Calculated properties

tetragonal PbTiO3 (P4mm), +2% uniaxial strain along [100], other dimensions held
functional: r2SCAN
E_strain: 3.457 meV atom⁻¹
uniaxial tensile stress (negative in compression): 4.075 GPa